Simulation summary

Q: What does r²SCAN+rVV10 give for hexagonal dysprosium cobalt telluride (Dy6CoTe2) in No. 189 (remark: 4f moments left out)?
A: The log moment slope with log volume is 4.20 and the hydrostatic bulk modulus is 63.0 GPa.

Task: estimate the r²SCAN+U result for BiMn6O8(PO4) in F-43m.
Answer: log moment slope with log volume 0.25 and hydrostatic bulk modulus 161 GPa